Compound  Functional  Remark  Result
single Pd atom adsorbed on Ir(100)  RPBE  the same calculation in r2SCAN+rVV10 missed its lab check on barriers  lowest hopping diffusion barrier 0.737 eV; E_exch, barrier for swapping with a top-layer atom 1.321 eV
single Ge atom adsorbed on Cu(110)  r2SCAN+rVV10  this method missed its lab check on barriers  lowest hopping diffusion barrier 0.312 eV; hopping diffusion barrier E_hop along the next-easiest direction after the easiest 1.418 eV; E_exch, barrier for swapping with a top-layer atom 0.401 eV
single In atom adsorbed on Rh(111)  r2SCAN+rVV10  this method missed its lab check on barriers; the slab's magnetism may be an artefact  lowest hopping diffusion barrier 0.082 eV